We ran transition-state theory on r2SCAN+rVV10 on the reaction N-H* + HfCl4 → N-HfCl3* + HCl at a full inhibitor layer of 1,2,4-triazole (bound by triazole + NH2* → C2H2N3* + NH3; 3.4 per nm²) on amorphous Si₃N₄, surface groups: 4.3 NH₂/nm² + 4.3 NH/nm² (1.16 nm² cell, gas at 10 Pa) (remark: not checked against measurements; its edge-sharing tetrahedra may be unusually reactive; one patch of a glass that a learned potential made; the slab has a lower form; with estimated vibrations) and found that its log10 of the net rate per site in s⁻¹, ignoring competing reactions (150 °C) is -11.2, its log10 of the net rate per site in s⁻¹, ignoring competing reactions (250 °C) is -6.5 and its log10 of the net rate per site in s⁻¹, ignoring competing reactions (350 °C) is -4.3.